r2SCAN meta-GGA gives Ag2NpO2(PO4)2 (No. 12) a local magnetic moment on Ag of 0.49 Bohr magnetons and a local magnetic moment on Np of -0.79 Bohr magnetons.

r2SCAN+U+rVV10 gives Rb3VBr6 (No. 14) a local magnetic moment on V of 1.85 Bohr magnetons.

r2SCAN meta-GGA gives Na2LaPuS4 (No. 10) a local magnetic moment on Pu of 4.74 Bohr magnetons.

r2SCAN+U gives Ag2NiRhF8 (No. 10) a local magnetic moment on Ag of -0.23 Bohr magnetons, a local magnetic moment on Ni of 1.69 Bohr magnetons and a local magnetic moment on Rh of -0.14 Bohr magnetons.

r2SCAN meta-GGA gives Mn6NiPt (No. 123) a local magnetic moment on Ni of 0.30 Bohr magnetons and a local magnetic moment on Pt of 0.13 Bohr magnetons.

r2SCAN+U gives Pu2ClF6 (No. 71) a local magnetic moment on Pu of 4.03 Bohr magnetons and a local magnetic moment on Cl of -0.04 Bohr magnetons.

r2SCAN meta-GGA gives Ca2RhRuO6 (No. 14) a local magnetic moment on Rh of 0.21 Bohr magnetons and a local magnetic moment on Ru of 1.44 Bohr magnetons.

r2SCAN+U+rVV10 gives C6H10BaNiO11 (No. 9) a local magnetic moment on Ni of 1.71 Bohr magnetons.

r2SCAN meta-GGA gives SrSc(BO3)2 (R-3) a local magnetic moment on O of 0.11 Bohr magnetons.

r2SCAN meta-GGA gives Ti12PtIn3 (No. 123) a local magnetic moment on Pt of 0.09 Bohr magnetons.

r2SCAN meta-GGA predicts that Fe6PdPt3 (No. 11) has a local magnetic moment on Pd of 0.35 Bohr magnetons.

r2SCAN meta-GGA predicts that MgZr3Cu4 (I4/mmm) has a local magnetic moment on Cu of 0.05 Bohr magnetons.

r2SCAN+U predicts that K4NpPu3O8 (No. 166) has a local magnetic moment on Np of 3.37 Bohr magnetons.

r2SCAN meta-GGA gives Sc5Co (No. 12) a local magnetic moment on Co of 1.28 Bohr magnetons.

r2SCAN meta-GGA predicts that Sc6MgTe2 (No. 189) has a local magnetic moment on Mg of 0.03 Bohr magnetons.

r2SCAN meta-GGA predicts that ZrCrFe (C2/m) has a local magnetic moment on Zr of -0.34 Bohr magnetons and a local magnetic moment on Fe of 2.46 Bohr magnetons.